First-principles data

rhombohedral Li₃Ga₂ (#166), using the Li₃Al₂ cell parameters | PW91 | electronic density of states near the Fermi level (within about 0.2 eV) 0.198 states/eV per atom
tetragonal Sr₂NbTiO₆ (#87) | PBEsol+U | electronic density of states near the Fermi level (within about 0.2 eV) 0.216 states/eV per atom
cubic FeIrPt₂ (#225), using the FeIrNi₂ cell parameters | PBE | electronic density of states near the Fermi level (within about 0.2 eV) 0.962 states/eV per atom | average band velocity magnitude at EF 3.859 10⁵ m/s | spin polarization near EF -10.49 % | largest single-site spin moment (m_max) 2.438 Bohr magnetons
B2 TiPt (#221) | r²SCAN | electronic density of states near the Fermi level (within about 0.2 eV) 1.345 states/eV per atom | average band velocity magnitude at EF 3.997 10⁵ m/s
trigonal ReWS₃Se (#156) | PBE | electronic density of states near the Fermi level (within about 0.2 eV) 0.406 states/eV per atom
orthorhombic Sc₃W₃Sb₂ (#38), under 2 GPa pressure | optB88-vdW | electronic density of states near the Fermi level (within about 0.2 eV) 0.848 states/eV per atom
TaMo3N4 (R-3m), at 6 GPa | PBE | electronic density of states near the Fermi level (within about 0.2 eV) 0.650 states/eV per atom
monoclinic FeCoNi (#10) | PBE | electronic density of states near the Fermi level (within about 0.2 eV) 0.824 states/eV per atom | spin polarization near EF -62.58 % | largest single-site spin moment (m_max) 2.649 Bohr magnetons